First-principles data

amorphous ternary oxide containing indium and gallium in a mole ratio of 1 to 1, O atom (bonded to 2 In and 1 Ga; 3.92 Å from the defect) at interstitial H (charge +1; as a hydroxyl; nearest metals In at 2.5 Å, Ga at 2.7 Å, In at 2.7 Å, In at 2.8 Å and Ga at 2.9 Å) / HSE06 on r2SCAN geometries (remark: such values missed their lab check; a learned potential made the glass) / ¹⁷O quadrupolar coupling constant C_Q: 5.30 MHz
In2O3 (amorphous), O atom (neighbours In at 2.00 Å (which has 4 O), In at 2.13 Å (6 O), In at 2.14 Å (6 O); 2.74 Å from the defect) at an O vacancy (charge +2; the missing O was bonded to 4 In; nearest metals In at 2.3 Å, In at 2.5 Å, In at 2.5 Å, In at 2.7 Å and In at 3.7 Å), 1 eV smearing, energy calibration from the experimental ZnO peak position / r2SCAN with half a core hole (remark: such values missed their lab check; a learned potential made the glass) / photon energy of the 5th of 6 absorption maxima at the oxygen K edge: 544.2 eV / photon energy of the 6th of 6 absorption maxima at the oxygen K edge: 546.3 eV
reaction Ru(CH2CHCHCH2)(PhEt)* + O* → Ru(CH2CHCHCH2)* + cyclo[C(CH2CH3)(O)CHCHCHCHCH]* on Ru(0001), PhEt: ethylbenzene / harmonic transition-state theory on r2SCAN+rVV10//rev-vdW-DF2 (remark: the same calculation in rev-vdW-DF2 missed its lab check on barriers; the saddle is only one stage's, and another may be higher; a lower path, on which other bonds change too, may exist; the barrier may be far too high, as the path may not begin at the reactant's lowest pose; the path may not begin at the reactant's pose; DFT didn't follow the whole path) / log10 of the site-normalized backward rate constant in s⁻¹ at unit coverages, 300 °C: -1.9
bilayer of GaSe-type GaInTe2 (Te-In-Ga-Te from the bottom) on GaSe-type GaInTe2 (Te-Ga-In-Te from the bottom) sliding from AbbA BaaB to AbbA CbbC stacking, site order: bottom to top, uppercase = anion / r2SCAN+rVV10 (remark: not checked against measurements; the shear stress is rough) / peak interlayer shear stress (out of AbbA BaaB stacking): 258 MPa
Ni(iPr-amd) adsorbed on Ni/Si-terminated NiSi(010) (axes b < a < c), iPr-amd: N,N'-diisopropylacetamidinate / optB88-vdW//rev-vdW-DF2 (remark: the same calculation in rev-vdW-DF2 missed its lab check) / reaction energy to form it from solid nickel and gaseous CH4, NH3 and H2: 4.03 eV
H interstitial in amorphous In-Ti-O (In:Ti = 5:1) / DD-PBE0 + transition-state theory with r2SCAN prefactors (remark: a learned potential made the glass; the activation energy is too high, to judge by measurements on In-Ga-Zn oxides) / standard deviation over samples of Ea for defect diffusion, charge state +1, T from 100 to 400 °C: 0.16 eV
orthorhombic Hf0.5Zr0.5O2 (space group Pbca, antipolar), epitaxial constraint: polar phase (011), biaxial strain +2%, orientation of lowest energy for this phase, 1 SQS, Hf16Zr16O64 / DFT-LDA (remark: not checked against measurements) / total energy difference with respect to the Pca2_1 ferroelectric film: -7.9 meV per formula unit
α-cristobalite SiO2(101) with 4.9 single silanols per nm², band of the Mo-N stretch of NH2 bonded to Mo (mixed with the motion of the slab's own bonds; one mode per cell) at the reacting site after the step O-MoOCl3* + NH3 → O-MoOCl2(NH2)* + HCl (earlier: MoOCl4 binds at O-H and loses Cl as HCl), 1.6 nm² cell / r2SCAN+rVV10 (remark: not checked against measurements; the product may have lower forms; less sure, as it couples to atoms that were held) / surface-normal component of the infrared intensity per cell: 0.0 km/mol
amorphous ternary oxide containing indium and zinc in a mole ratio of 1 to 3, O atom (bonded to 1 In and 3 Zn; 3.03 Å from the defect) at an O vacancy with one H 3.2 Å away (charge -1; as H on metal; the missing O was bonded to 4 Zn; the metals nearest to the vacant site are Zn at 1.5 Å, Zn at 1.6 Å, Zn at 2.0 Å, Zn at 2.7 Å and Zn at 3.2 Å) / r2SCAN meta-GGA (remark: not checked against measurements; a learned potential made the glass; it may ionize in a larger cell; metals trap two of the electrons, and in HSE06 such forms are almost never as stable as charge +1; without the cell's charged background, about 0.2 eV higher per unit of positive charge; with the core hole its sign may differ) / initial-state chemical shift of the O 1s binding energy from its mean in the defect-free film: 0.30 eV / initial-state chemical shift of the O 1s XPS binding energy from the same atom's defect-free value: -0.14 eV
Be substituting for Zr in amorphous Ru50Zr50, average over sites / r2SCAN meta-GGA (remark: this method missed its lab check; a learned potential made the glass; only 1 site gave a value; sites were chosen for an easy hop of the host's atom) / vacancy-assisted diffusion activation energy measured from the Zr self-diffusion value (difference of migration barriers, less the binding to the vacancy): 0.05 eV
Fd-3m Si with [Be_Si] = 1.5×10²¹ cm⁻³ (3.12% of lattice sites), periodically repeated neutral dopants, lattice constants fixed at the undoped r2SCAN values, no SOC / r2SCAN meta-GGA (remark: the same calculation in HSE06 missed its lab check) / m_opt (pristine host, rigid-band model, equal hole density): 0.433 mₑ / unscreened ħω_p (undoped host, rigid bands, same hole concentration): 3.14 eV
atomic F on the mixed Co/Si-terminated CoSi2(110) surface / RPBE//rev-vdW-DF2 (remark: the same calculation in rev-vdW-DF2 missed its lab check on binding energies) / adsorption free energy in the harmonic approximation at 200 °C and 10 Pa: -3.60 eV / adsorption free energy in the harmonic approximation at 300 °C and 10 Pa: -3.39 eV / adsorption free energy in the harmonic approximation at 400 °C and 10 Pa: -3.18 eV
amorphous ternary oxide containing gallium and zinc in a mole ratio of 1 to 1, O atom (bonded to 2 Ga and 2 Zn at 1.86 to 2.10 Å), non-defective cell, melt-quench realization 7 / HSE06 on r2SCAN geometries (remark: such values missed their lab check; a learned potential made the glass; the sign means little, as η is near 1) / ¹⁷O quadrupolar coupling constant C_Q: -2.34 MHz
amorphous GeO2, reaction Ge-O + HBr → Ge-Br + H-O of one molecule with one Ge-O bond, at one 1.74 Å bond picked for a low transition state, with the attacked Ge bonded to 4 O, and the leaving O to 2 Ge at an angle of 131° to the bond, in the product / r2SCAN+rVV10 (remark: a learned potential made the glass; the attacked bond doesn't fully break) / QTAIM charge of the attacked Ge center: 2.35 e / net Bader charge on the departing O: -1.31 e / AIM charge on the bromine atom from the reactant molecule: -0.48 e / Bader charge of the transferred hydrogen: 0.68 e
the gas-phase protolysis GeCl3F + HF → GeCl2F2 + HCl / transition-state theory with Eckart tunneling on ωB97M-V//ωB97X-D3(BJ) (remark: this method missed its lab check on rates) / log10 of the high-pressure-limit rate constant (cm³ molecule⁻¹ s⁻¹) at 100 °C: -27.2 / log10 of the high-pressure-limit rate constant (cm³ molecule⁻¹ s⁻¹) at 200 °C: -24.2 / log10 of the high-pressure-limit rate constant (cm³ molecule⁻¹ s⁻¹) at 300 °C: -22.3 / log10 of the high-pressure-limit rate constant (cm³ molecule⁻¹ s⁻¹) at 400 °C: -20.9
clean W(110), ordered monolayer of the carboxylic acid C8H8O2 (R-COOH → RCOO* + ½ H2, R = benzyl), 3.54 molecules/nm², 1 per cell / rev-vdW-DF2 (remark: this kind of calculation missed its lab check; such tilts were far too large) / cant angle of the chains from the surface normal: 72 degrees